Simulation summary

| formula | space group | case | functional | remark | result | observed |
|---|---|---|---|---|---|---|
| stishovite (silica) | - | (100) face, d_slab = 4.2 Å | PBE0@PBE | - | electron affinity 3.40 eV | SiO2 (phase not stated): electron affinity = 0.9 eV |
| NiAs2 (nickel diarsenide) | Fm-3m | (311) face, d_slab = 8.8 Å | RPBE | doubtful: it includes the strain energy of another functional's geometry | γ_surf 0.64 J m-2 | - |
| NiSi (nickel monosilicide) | - | (001)-oriented film, ≈14 Å thick, Ni → Pt substitution at the outermost Ni sites | PBEsol | - | mean nearest-neighbour distance 2.276 Å; out-of-plane distance between the outermost atoms 13.00 Å; distance from a substituted site to the nearest host atom in the film 2.386 Å | - |
| As2Ga3Sb | P3m1 | (11-20) face, d_slab = 4.2 Å | PBE | - | electron affinity 3.82 eV | - |
| L12 TiPt3 | Pm-3m | (111) surface, 11.3 Å film | PBEsol | - | DOS near EF (about ±0.2 eV) 0.472 states/eV per atom | - |
| 4H-zinc sulfide | - | neutral zinc interstitial, supercell of 32 atoms | PBEsol | - | largest host-atom relaxation distance 0.251 Å | - |
| Hf3O8Ti | P-43m | neutral vacancy on the oxygen sublattice (3-fold site), supercell of 24 atoms | PBEsol | - | average outward movement of the atoms coordinating the defect site -0.009 Å; largest host-atom relaxation distance 0.110 Å | - |
| GeO4Si | C2221 | neutral oxygen interstitial, supercell of 24 atoms | PBEsol | - | largest host-atom relaxation distance 0.880 Å | - |
| Ni | Fm-3m | (110) surface, 3.7 Å film | PBEsol | - | γ_surf 2.69 J m-2 | Ni (Fm-3m): mean surface energy = 2.28 J/m² (crystal-vapor) |
| Se2SnZn | R3m | two-dimensional crystal, 2-layer | PBE+D3(BJ) | doubtful | IP 4.62 eV | - |
| BaO6PbTi2 | I4mm | - | HSE06 | doubtful: it includes the strain energy of another functional's geometry | mixing enthalpy with respect to P4mm BaTiO3 and P4mm PbTiO3 3.381 meV atom⁻¹ | - |
| AlAsGaN | R3m | - | LDA | - | DOS near EF (about ±0.4 eV) 0.156 states/eV per atom | - |
| Cd5SSe2Te2 | R3m | - | PW91 | doubtful: it includes the strain energy of another functional's geometry | heat of formation -0.53 eV/atom | - |
| STaTe | R3m | two-dimensional crystal, 4-layer | r2SCAN+rVV10 | doubtful | vacuum work function 5.00 eV | - |
| Si2TiZr | Pmn21 | - | PET-MAD-S 1.6 (machine-learned potential) | - | polycrystalline shear modulus in the Voigt-Reuss-Hill approximation 90.69 GPa; polycrystalline Young's modulus (Hill) 221.3 GPa; VRH Poisson's ratio 0.220; longitudinal wave speed cL in a polycrystal 7.122 km/s; speed of sound (shear waves, polycrystal) 4.266 km/s; Debye temperature from elastic constants 554.6 K | - |
| MoPtS3Se | Pm | two-dimensional crystal, 3-layer | optB88-vdW | - | DOS near EF (about ±0.2 eV) 0.244 states/eV per atom; maximum local spin moment 0.001 Bohr magnetons | - |
| Co2NiSi6 | Immm | (100) face, d_slab = 5.7 Å | BLYP | - | vacuum work function 4.37 eV | - |
| PbSi2C3 | P63mc | neutral C vacancy (next to 4 Si), 36-atom cell, from the pure elements | PBEsol | - | energy of formation 3.34 eV | - |
| Ga2PSb | P3m1 | (11-20) face, d_slab = 6.1 Å | r²SCAN | - | γ_surf 0.53 J m-2 | - |
| Al4CuRu | P4/nmm | (100) face, d_slab = 4.1 Å | PBE | - | mean nearest-neighbour distance 2.441 Å; slab thickness d between the centres of the outermost atoms 2.184 Å; shortest interatomic distance 2.393 Å | - |
| B1 lead sulfide | - | (110) face, d_slab = 10.6 Å | SCAN | doubtful: it includes the strain energy of another functional's geometry | γ_surf 0.57 J m-2 | - |
| ilmenite-type nickel titanate | - | - | r²SCAN | - | heat of formation -2.48 eV/atom | formation enthalpy = -1202.4 kJ/mol (298 K) |
| Al5As3Sb2 | C2 | antimony-site selenium, 1 of 6 replaced | PBE+D3 | doubtful: it includes the strain energy of another functional's geometry | substitutional energy -0.37 eV | - |
| Bi3SbTe6 | P1 | - | PBE+D3(BJ) | - | theoretical maximum bandgap in the neighbourhood of the Fermi energy 0.200 eV; theoretical occupied-unoccupied gap 0.200 eV | - |